Computed values

Ti$_{16}$Na$_{7}$O$_{32}$ in No. 6 | DFT (r2SCAN) (remark: the magnetic order is undecided) | magnetic moment 0.13 μ_B/atom